silicon-I, carbon–zinc complex (C(i)–Zn(Si)), μ_tot(q = +1) = 1 μB, μ_tot(q = 0) = 0 μB
functional: r2SCAN
remark: it has rearranged away from the named sites; the same atoms are lower as another defect; such values missed their lab check
emission FWHM at 0 K for electron capture in charge state +1: 0.11 eV

wurtzite aluminum nitride, hydrogen–titanium complex (H(i)–Ti(Al)), overall spin moment 0 μB when the defect charge is +2, 1 μB when it is +1, metastable arrangement when it is +2
functional: r2SCAN
remark: one charge is never the lowest (negative U); the pair isn't bound at some charges; such values missed their lab check
emission FWHM at 0 K for electron capture in charge state +2: 0.58 eV
spectral width of the emission at T = 0 K (h⁺ capture, initial q = +1): 0.56 eV

HfZrO4 (space group Pc), Ti on Hf's site, net spin 1 μB at charge -1 and 2 μB at charge -2
functional: DD-r2SCAN
remark: the host also self-traps holes; such values missed their lab check
spectral width of the emission at T = 0 K (h⁺ capture, initial q = -2): 0.58 eV

α-quartz silica, oxygen–phosphorus complex (O(i)–P(Si)), overall spin moment 1 μB when the defect charge is 0, 0 μB when it is -1, metastable arrangement when it is -1
functional: HISS
remark: such values missed their lab check
emission FWHM at 0 K for electron capture in charge state 0: 0.73 eV
spectral width of the emission at T = 0 K (h⁺ capture, initial q = -1): 0.70 eV

hexagonal germanium dioxide, oxygen monovacancy (V(O)), overall spin moment 1 μB when the defect charge is +1, 0 μB when it is 0, metastable arrangement when it is +1
functional: HSE06
remark: one charge is never the lowest (negative U); such values missed their lab check
emission FWHM at 0 K for electron capture in charge state +1: 0.59 eV